Simulation summary

Q: What does HISS+SOC give for CaSiSeO<sub>6</sub> (space group P312, no. 149)?
A: The bulk modulus is 150 GPa.

Q: What does MACE-MPA-0 (machine-learned potential) give for NiZrO3 (space group R-3) (+1.5% biaxial strain in the (10-10) plane, other dimensions held)?
A: The lowest optical phonon frequency at Γ (imaginary shown as negative) is 143.1 cm⁻¹.

Task: estimate the r²SCAN result for Pt3Ag (space group Cmmm).
Answer: E<sub>form</sub> -0.03 eV per atom

Task: estimate the MACE-MPA-0 (machine-learned potential) result for Zr<sub>5</sub>Li (space group P4/mmm, no. 123).
Answer: E<sub>form</sub> 0.08 eV per atom

Q: What does HSE06 give for ScCa<sub>2</sub>BiO<sub>6</sub> (space group R3, no. 146) (strained +2.25% in shear between [0001] and [11-20])?
A: The calculated electronic band gap is 3.84 eV.

Task: estimate the PBEsol result for B2 cobalt monoaluminide.
Answer: volume 11.2 Å3/atom

Task: estimate the HSE06 result for K3HCl2 (space group P-3m1) (+1.5% uniaxial strain along [11-20], other dimensions held).
Answer: calculated minimum direct band gap 5.237 eV

Task: estimate the LDA (VWN) result for lanthanum oxytelluride (space group P-3m1, no. 164).
Answer: electron effective mass 0.69 m₀

Task: estimate the MACE-MPA-0 (machine-learned potential) result for NaZr<sub>2</sub>BiTe<sub>2</sub> (space group R-3m, no. 166) (remark: without LO-TO splitting).
Answer: highest-frequency Γ mode without LO–TO splitting 183 cm⁻¹

Task: estimate the r²SCAN result for Ru<sub>2</sub>Ga<sub>3</sub> (space group I4/mmm, no. 139) (under uniaxial strain of +0.75% in the [100] direction).
Answer: volume 13.8 Å3/atom

Task: estimate the r²SCAN result for SnSi3 (space group Imm2) (+0.8% uniaxial strain along [001]) (remark: without LO-TO splitting).
Answer: highest-frequency Γ mode without LO–TO splitting 466 cm⁻¹

Q: What does PET-MAD-S 1.6+D3(BJ) (machine-learned potential) give for ZnCdSi<sub>2</sub>As<sub>4</sub> (space group I-4, no. 82)?
A: The G<sub>VRH</sub> is 39.35 GPa, the E<sub>Hill</sub> is 99.35 GPa, the elastic stiffness c11 is 107.1 GPa, the elastic stiffness c12 is 51.79 GPa, the elastic stiffness c13 is 52.85 GPa and the elastic stiffness c33 is 98.33 GPa.

Task: estimate the HSE06 result for Pb2Hg2Zn3Te7 (space group R3m).
Answer: volume 35.6 Å3/atom

Q: What does PET-OMAD-S+D3(BJ) (machine-learned potential) give for LuCoH<sub>6</sub> (space group R-3m, no. 166) ((0001) plane strained biaxially by +1.5%)?
A: The volume is 6.8 Å3/atom.

Q: What does PBEsol give for Pb4Zn2SnTe7 (space group R3m)?
A: The D<sub>calc</sub> is 7.857 g/cm^3, the average nearest-neighbour interatomic distance is 3.053 angstrom, the a-axis lattice constant is 4.363 angstrom, the c-axis length is 75.81 angstrom and the mean distance between the zinc site and the 6 closest atoms is 2.915 angstrom.

Task: estimate the SCAN+rVV10 result for Ga3B2NP4 (space group R3m).
Answer: calculated electronic band gap 0.00 eV